Computed values

HSE06 on r2SCAN geometries run on GaN (gallium nitride) in P6₃mc, ordered alloy formed by replacing 1 out of every 2 Ga atoms with Sc, wurtzite-type, uncharged GaScN₂ cell in space group P3m1 with full (0001) monolayers of Sc, [0001] tensile loading with all other stresses relaxed to zero (remark: on a coarse k-mesh that may miss the band edges) finished: band gap (from the highest filled to the lowest empty level, so zero if the guest adds carriers, at r2SCAN's highest stress) = 2.56 eV
r2SCAN run on ZrO2 in P42/nmc, tetragonal structure, in shear on (010) along [001], other stresses relaxed (remark: on a k-mesh that may miss the band edges) finished: calculated band gap (at 5.2% shear strain) = 4.62 eV, calculated band gap (at 5.7% shear strain) = 4.62 eV, calculated band gap (at 6.1% shear strain) = 4.62 eV, calculated band gap (at 7% shear strain) = 4.62 eV
r2SCAN run on cubic C in Fd3̄m, (110) cleavage, bulk interplanar distance at the cut d = 1.26 Å (remark: on a k-mesh that may miss the band edges) finished: calculated band gap (at a rigid opening of 0.15 Å) = 4.22 eV, calculated band gap (at a rigid opening of 0.3 Å) = 3.74 eV, calculated band gap (at a rigid opening of 0.45 Å) = 2.73 eV, calculated band gap (at a rigid opening of 0.53 Å) = 2.20 eV, calculated band gap (at a rigid opening of 0.6 Å) = 1.74 eV, calculated band gap (at a rigid opening of 0.8 Å) = 0.54 eV
r2SCAN run on cubic LiF (lithium fluoride) in Fm3̄m, (100) cleavage, cleaved between atomic layers 1.99 Å apart, each surface terminated by both Li and F (remark: on a k-mesh that may miss the band edges) finished: calculated band gap (at a rigid opening of 0.15 Å) = 10.16 eV, calculated band gap (at a rigid opening of 0.3 Å) = 9.89 eV, calculated band gap (at a rigid opening of 0.45 Å) = 9.52 eV, calculated band gap (at a rigid opening of 0.6 Å) = 9.13 eV, calculated band gap (at a rigid opening of 0.8 Å) = 8.66 eV, calculated band gap (at a rigid opening of 1.05 Å) = 8.16 eV
r2SCAN run on hexagonal ZnO (zinc oxide) in P6₃mc, hexagonal wurtzite, shear plane (0001), shear direction [11̄00], cell otherwise free to deform (remark: on a k-mesh that may miss the band edges) finished: calculated band gap (at 38.5% shear strain) = 1.08 eV
r2SCAN run on AlN (aluminum nitride) in P6₃mc, ordered alloy formed by replacing 1 out of every 8 N atoms with As, WZ structure, P3m1 Al₈N₇As cell, charge state q = 0, tension ∥ [0001], other σij = 0 (remark: on a k-mesh that may miss the band edges) finished: calculated band gap (from the highest filled to the lowest empty level, so zero if the guest adds carriers, at 10% tensile strain) = 1.59 eV, calculated band gap (from the highest filled to the lowest empty level, so zero if the guest adds carriers, at 11.2% tensile strain) = 1.47 eV, calculated band gap (from the highest filled to the lowest empty level, so zero if the guest adds carriers, at 11.9% tensile strain) = 1.41 eV
r2SCAN run on HfO2 in P21/c, baddeleyite structure, axes a < b < c, β = 100°, in shear on (110) along [00-1], other stresses relaxed (remark: on a coarse k-mesh that may miss the band edges) finished: band gap (at r2SCAN's highest stress) = 4.54 eV
r2SCAN run on cubic NaCl (sodium chloride) in Fm3̄m, (210) cleavage, cleaved between atomic layers 1.25 Å apart, each surface terminated by both Na and Cl (remark: on a k-mesh that may miss the band edges) finished: calculated band gap (at a rigid opening of 0.15 Å) = 5.96 eV, calculated band gap (at a rigid opening of 0.3 Å) = 5.89 eV, calculated band gap (at a rigid opening of 0.45 Å) = 5.82 eV, calculated band gap (at a rigid opening of 0.56 Å) = 5.76 eV, calculated band gap (at a rigid opening of 0.6 Å) = 5.74 eV, calculated band gap (at a rigid opening of 0.8 Å) = 5.65 eV